{"formula": "Na2CmF6", "sg": "P-3, no. 147", "xc": "r2SCAN", "conduction-band density-of-states effective mass [m0]": 4.4, "N_c at 300 K [cm⁻³]": 2.3e+20, "ΔE to next CB (same spin) [eV]": 0.07, "energy separation to the opposite-spin conduction band minimum [eV]": 3.07, "effective mass of holes [m0]": 8.8, "valence-band density-of-states effective mass [m0]": 6.3}
{"formula": "CaB3O5(OH)", "sg": "Pna21, no. 33", "xc": "r2SCAN", "conduction-band density-of-states effective mass [m0]": 0.66, "N_c at 300 K [cm⁻³]": 1.4e+19, "energy distance from the lowest conduction band to the next [eV]": 0.36, "effective mass of holes [m0]": 9.0, "valence-band density-of-states effective mass [m0]": 10, "effective density of states in the valence band at 300 K [cm⁻³]": 8.1e+20}
{"formula": "Fr3MoH8", "sg": "I-42m, no. 121", "xc": "r2SCAN", "conduction-band density-of-states effective mass [m0]": 1.2, "N_c at 300 K [cm⁻³]": 3.1e+19, "ΔE to next CB (same spin) [eV]": 1.07, "valence-band density-of-states effective mass [m0]": 21, "effective density of states in the valence band at 300 K [cm⁻³]": 2.4e+21, "energy separation to the next valence band of the same spin [eV]": 1.44}
{"formula": "In2AlVO6", "sg": "R3, no. 146", "xc": "r2SCAN+U", "conduction-band density-of-states effective mass [m0]": 0.49, "N_c at 300 K [cm⁻³]": 8.7e+18, "ΔE to next CB (same spin) [eV]": 0.28, "effective mass of holes [m0]": 5.6, "valence-band density-of-states effective mass [m0]": 6.4, "effective density of states in the valence band at 300 K [cm⁻³]": 4e+20}
{"formula": "BaAgSb", "sg": "I41md, no. 109", "xc": "r2SCAN+rVV10", "conduction-band density-of-states effective mass [m0]": 0.15, "N_c at 300 K [cm⁻³]": 1.4e+18, "energy distance from the lowest conduction band to the next [eV]": 0.86, "effective mass of holes [m0]": 0.56, "valence-band density-of-states effective mass [m0]": 1.7, "effective density of states in the valence band at 300 K [cm⁻³]": 5.4e+19}
{"formula": "SrLa2GeN4", "sg": "Cmcm, no. 63", "xc": "r2SCAN", "conduction-band density-of-states effective mass [m0]": 0.78, "N_c at 300 K [cm⁻³]": 1.7e+19, "energy distance from the lowest conduction band to the next [eV]": 0.09, "effective mass of holes [m0]": 2.3, "valence-band density-of-states effective mass [m0]": 3.4, "effective density of states in the valence band at 300 K [cm⁻³]": 1.6e+20}
{"formula": "SrMgUO5", "sg": "C2/c, no. 15", "xc": "r2SCAN", "conduction-band density-of-states effective mass [m0]": 38, "N_c at 300 K [cm⁻³]": 5.8e+21, "energy distance from the lowest conduction band to the next [eV]": 0.00, "effective mass of holes [m0]": 2.2, "valence-band density-of-states effective mass [m0]": 2.8, "effective density of states in the valence band at 300 K [cm⁻³]": 1.2e+20}
{"formula": "LiTlFeBr4", "sg": "I-4, no. 82", "xc": "r2SCAN+U+rVV10", "conduction-band density-of-states effective mass [m0]": 13, "N_c at 300 K [cm⁻³]": 1.2e+21, "ΔE to next CB (same spin) [eV]": 0.17, "effective mass of holes [m0]": 1.1, "valence-band density-of-states effective mass [m0]": 1.1, "effective density of states in the valence band at 300 K [cm⁻³]": 2.8e+19}
{"formula": "Tl2TcCl2F4", "sg": "C2/m", "xc": "r2SCAN", "conduction-band density-of-states effective mass [m0]": 17, "N_c at 300 K [cm⁻³]": 1.8e+21, "ΔE to next CB (same spin) [eV]": 0.01, "effective mass of holes [m0]": 39, "valence-band density-of-states effective mass [m0]": 21, "effective density of states in the valence band at 300 K [cm⁻³]": 2.4e+21}
{"formula": "C10H19N2O4P", "sg": "P21", "xc": "r2SCAN+rVV10", "conduction-band density-of-states effective mass [m0]": 16, "N_c at 300 K [cm⁻³]": 1.7e+21, "energy distance from the lowest conduction band to the next [eV]": 0.00, "effective mass of holes [m0]": 20, "valence-band density-of-states effective mass [m0]": 14, "effective density of states in the valence band at 300 K [cm⁻³]": 1.3e+21}
{"formula": "Ag3TeS3Br", "sg": "R3m, no. 160", "xc": "r2SCAN+rVV10", "conduction-band density-of-states effective mass [m0]": 0.28, "N_c at 300 K [cm⁻³]": 3.7e+18, "energy distance from the lowest conduction band to the next [eV]": 0.29, "effective mass of holes [m0]": 1.8, "valence-band density-of-states effective mass [m0]": 1.6, "effective density of states in the valence band at 300 K [cm⁻³]": 5.1e+19}
{"formula": "BaCrWO6", "sg": "C2", "xc": "r2SCAN+U", "conduction-band density-of-states effective mass [m0]": 10, "N_c at 300 K [cm⁻³]": 8.1e+20, "ΔE to next CB (same spin) [eV]": 1.68, "energy separation to the opposite-spin conduction band minimum [eV]": 1.46, "effective mass of holes [m0]": 5.6, "valence-band density-of-states effective mass [m0]": 7.9}
{"formula": "CuSiAsS", "sg": "R3m, no. 160", "xc": "r2SCAN", "conduction-band density-of-states effective mass [m0]": 0.91, "N_c at 300 K [cm⁻³]": 2.2e+19, "energy distance from the lowest conduction band to the next [eV]": 0.72, "effective mass of holes [m0]": 0.58, "valence-band density-of-states effective mass [m0]": 1.4, "effective density of states in the valence band at 300 K [cm⁻³]": 4.1e+19}
{"formula": "C3H10Mn2N2Se2", "sg": "Cmc21", "xc": "r2SCAN+rVV10", "conduction-band density-of-states effective mass [m0]": 3.9, "N_c at 300 K [cm⁻³]": 1.9e+20, "ΔE to next CB (same spin) [eV]": 0.24, "effective mass of holes [m0]": 8.9, "valence-band density-of-states effective mass [m0]": 15, "effective density of states in the valence band at 300 K [cm⁻³]": 1.5e+21}
{"formula": "Na2PuSbTe4", "sg": "P2/m", "xc": "r2SCAN+rVV10", "conduction-band density-of-states effective mass [m0]": 9.5, "N_c at 300 K [cm⁻³]": 7.3e+20, "ΔE to next CB (same spin) [eV]": 0.11, "effective mass of holes [m0]": 0.54, "valence-band density-of-states effective mass [m0]": 1.9, "effective density of states in the valence band at 300 K [cm⁻³]": 6.4e+19}
{"formula": "LiUO3", "sg": "R3c, no. 161", "xc": "r2SCAN+U", "conduction-band density-of-states effective mass [m0]": 4.3, "N_c at 300 K [cm⁻³]": 2.2e+20, "ΔE to next CB (same spin) [eV]": 0.02, "valence-band density-of-states effective mass [m0]": 43, "effective density of states in the valence band at 300 K [cm⁻³]": 7e+21, "energy separation to the next valence band of the same spin [eV]": 1.11}
{"formula": "Cs2(O2)Cl", "sg": "C2/m, no. 12", "xc": "r2SCAN+rVV10", "conduction-band density-of-states effective mass [m0]": 6.4, "N_c at 300 K [cm⁻³]": 4.1e+20, "ΔE to next CB (same spin) [eV]": 3.40, "energy separation to the opposite-spin conduction band minimum [eV]": 3.12, "effective mass of holes [m0]": 7.6, "valence-band density-of-states effective mass [m0]": 6.3}
{"formula": "Y5O4(SeO3)2Cl3", "sg": "C2/m, no. 12", "xc": "r2SCAN", "conduction-band density-of-states effective mass [m0]": 3.5, "N_c at 300 K [cm⁻³]": 1.6e+20, "energy distance from the lowest conduction band to the next [eV]": 0.24, "effective mass of holes [m0]": 2.0, "valence-band density-of-states effective mass [m0]": 7.6, "effective density of states in the valence band at 300 K [cm⁻³]": 5.2e+20}
{"formula": "KTl3(SeO3)2", "sg": "P-3m1, no. 164", "xc": "r2SCAN", "conduction-band density-of-states effective mass [m0]": 3.1, "N_c at 300 K [cm⁻³]": 1.4e+20, "energy distance from the lowest conduction band to the next [eV]": 0.19, "effective mass of holes [m0]": 1.8, "valence-band density-of-states effective mass [m0]": 8.5, "effective density of states in the valence band at 300 K [cm⁻³]": 6.2e+20}
{"formula": "C18H19NO2", "sg": "P-1, no. 2", "xc": "r2SCAN+rVV10", "conduction-band density-of-states effective mass [m0]": 7.7, "N_c at 300 K [cm⁻³]": 5.4e+20, "energy distance from the lowest conduction band to the next [eV]": 0.00, "effective mass of holes [m0]": 23, "valence-band density-of-states effective mass [m0]": 12, "effective density of states in the valence band at 300 K [cm⁻³]": 1.1e+21}
{"formula": "SiOF2", "sg": "P21, no. 4", "xc": "r2SCAN+rVV10", "conduction-band density-of-states effective mass [m0]": 0.58, "N_c at 300 K [cm⁻³]": 1.1e+19, "energy distance from the lowest conduction band to the next [eV]": 2.14, "effective mass of holes [m0]": 20, "valence-band density-of-states effective mass [m0]": 22, "effective density of states in the valence band at 300 K [cm⁻³]": 2.6e+21}
{"formula": "Ra3Tc2O7", "sg": "I4/mmm, no. 139", "xc": "r2SCAN", "conduction-band density-of-states effective mass [m0]": 1.5, "N_c at 300 K [cm⁻³]": 4.6e+19, "ΔE to next CB (same spin) [eV]": 0.00, "effective mass of holes [m0]": 4.7, "valence-band density-of-states effective mass [m0]": 5.7, "effective density of states in the valence band at 300 K [cm⁻³]": 3.5e+20}
{"formula": "Cs2NbOF5", "sg": "I4mm, no. 107", "xc": "r2SCAN", "conduction-band density-of-states effective mass [m0]": 22, "N_c at 300 K [cm⁻³]": 2.6e+21, "energy distance from the lowest conduction band to the next [eV]": 0.80, "valence-band density-of-states effective mass [m0]": 31, "effective density of states in the valence band at 300 K [cm⁻³]": 4.4e+21, "energy separation ΔE to the next valence band [eV]": 0.03}
{"formula": "BaSr2UO6", "sg": "Pc, no. 7", "xc": "r2SCAN", "conduction-band density-of-states effective mass [m0]": 34, "N_c at 300 K [cm⁻³]": 4.9e+21, "energy distance from the lowest conduction band to the next [eV]": 0.00, "effective mass of holes [m0]": 4.0, "valence-band density-of-states effective mass [m0]": 6.7, "effective density of states in the valence band at 300 K [cm⁻³]": 4.3e+20}
{"formula": "C16H10AgClN2O4", "sg": "Pc, no. 7", "xc": "r2SCAN+rVV10", "conduction-band density-of-states effective mass [m0]": 3.3, "N_c at 300 K [cm⁻³]": 1.5e+20, "energy distance from the lowest conduction band to the next [eV]": 0.13, "effective mass of holes [m0]": 5.9, "valence-band density-of-states effective mass [m0]": 11, "effective density of states in the valence band at 300 K [cm⁻³]": 8.6e+20}
{"formula": "BiCuGe2O6", "sg": "C2/c", "xc": "r2SCAN", "conduction-band density-of-states effective mass [m0]": 1.3, "N_c at 300 K [cm⁻³]": 3.9e+19, "energy distance from the lowest conduction band to the next [eV]": 0.69, "effective mass of holes [m0]": 17, "valence-band density-of-states effective mass [m0]": 17, "effective density of states in the valence band at 300 K [cm⁻³]": 1.7e+21}
{"formula": "YAlCO", "sg": "P63mc", "xc": "r2SCAN", "conduction-band density-of-states effective mass [m0]": 1.5, "N_c at 300 K [cm⁻³]": 4.6e+19, "energy distance from the lowest conduction band to the next [eV]": 0.17, "effective mass of holes [m0]": 0.97, "valence-band density-of-states effective mass [m0]": 1.9, "effective density of states in the valence band at 300 K [cm⁻³]": 6.4e+19}
{"formula": "YP5", "sg": "P21/m, no. 11", "xc": "r2SCAN", "conduction-band density-of-states effective mass [m0]": 0.71, "N_c at 300 K [cm⁻³]": 1.5e+19, "energy distance from the lowest conduction band to the next [eV]": 0.74, "effective mass of holes [m0]": 0.77, "valence-band density-of-states effective mass [m0]": 0.77, "effective density of states in the valence band at 300 K [cm⁻³]": 1.7e+19}
{"formula": "CsK2In3F12", "sg": "R-3m, no. 166", "xc": "r2SCAN", "conduction-band density-of-states effective mass [m0]": 0.64, "N_c at 300 K [cm⁻³]": 1.3e+19, "energy distance from the lowest conduction band to the next [eV]": 2.80, "effective mass of holes [m0]": 11, "valence-band density-of-states effective mass [m0]": 16, "effective density of states in the valence band at 300 K [cm⁻³]": 1.6e+21}
{"formula": "AgCrTe2", "sg": "R3m, no. 160", "xc": "r2SCAN+rVV10", "conduction-band density-of-states effective mass [m0]": 4.4, "N_c at 300 K [cm⁻³]": 2.3e+20, "ΔE to next CB (same spin) [eV]": 0.44, "effective mass of holes [m0]": 0.52, "valence-band density-of-states effective mass [m0]": 0.83, "effective density of states in the valence band at 300 K [cm⁻³]": 1.9e+19}
{"formula": "CsKCl2", "sg": "R-3m", "xc": "r2SCAN+rVV10", "conduction-band density-of-states effective mass [m0]": 0.43, "N_c at 300 K [cm⁻³]": 7.2e+18, "energy distance from the lowest conduction band to the next [eV]": 1.50, "effective mass of holes [m0]": 4.4, "valence-band density-of-states effective mass [m0]": 7.4, "effective density of states in the valence band at 300 K [cm⁻³]": 5e+20}
{"formula": "Rb2CuAuF8", "sg": "Immm, no. 71", "xc": "r2SCAN", "conduction-band density-of-states effective mass [m0]": 8.4, "N_c at 300 K [cm⁻³]": 6.1e+20, "energy distance from the lowest conduction band to the next [eV]": 1.65, "effective mass of holes [m0]": 9.9, "valence-band density-of-states effective mass [m0]": 11, "effective density of states in the valence band at 300 K [cm⁻³]": 8.8e+20}